Simulation summary

Calcium diffusing by the vacancy mechanism in Ir [Fm-3m] (on Ir's site, paired with a vacancy of Ir) was studied in r2SCAN, where its Q_Bader(Ca), lowest-energy state equals 1.25 e, its m_Ca, lowest-energy state equals 0 μ_B, its relaxation volume Ω_rel of the lowest-energy state equals 1.4 Å³ and its minimum Ca-Ir distance in the ground state equals 2.70 angstrom.
Within r2SCAN, the calcium-vacancy pair (Ca_Hf–V_O) in baddeleyite-type HfO2 (charge -2, on the O site with 3 Hf at 2.04 to 2.14 Å, atom: Ca with 6 O at 2.20 to 2.46 Å, part of the defect) (remark: the vacancy's electrons may be shared out unevenly) is found to have a Ca Bader charge q (ground state) of 1.52 e.